[r2SCAN+U] Gd3Fe4CmO12 (Pm): net moment = 0.00 μB per formula unit
[r²SCAN] MoFeCo₆ (P4/mmm, no. 123): permittivity at 633 nm (ε1) = -9.6, permittivity at 633 nm (ε2) = 40
[r2SCAN+rVV10] Ba₈Bi₃PI₄ (R3̄m, no. 166): field gradient Vzz (Bi) = 11.1 ×10²¹ V/m², field gradient's asymmetry (Bi) = 0.46, quadrupole coupling size (Bi) = 114 MHz, highest NQR line (Bi) = 18.6 MHz, field gradient Vzz (P) = 1.30 ×10²¹ V/m², field gradient's asymmetry (P) = 0.00
[r²SCAN] Zr₂Ni₂InBi (I4̄2d, no. 122): electron effective mass = 0.63 m_e
[r²SCAN] LaPd7P2 (I4/mmm): states at the Fermi level per eV per atom of its element (La 5d) = 0.26, states at the Fermi level per eV per atom of its element (La 4f) = 0.025, states at the Fermi level per eV per atom of its element (Pd 4d) = 0.30, states at the Fermi level per eV per atom of its element (P 3p) = 0.59
[r2SCAN+U+rVV10] K₃Cr₂Br₉ (P6₃/m, no. 176): mean Bader basin volume (K) = 22.8 Å³, mean Bader basin volume (Cr) = 10.0 Å³, mean Bader basin volume (Br) = 36.2 Å³
[r²SCAN] Na₃LiCe₃S₈ (R3̄m, no. 166): energy above hull = 80 meV/atom, cohesive energy = 4.46 eV/atom, density = 3.42 g/cm³
[r²SCAN] Zr₂Ni₉In (P4/mmm, no. 123): quadrupole coupling size (In) = 2.79 MHz, highest NQR line (In) = 0.466 MHz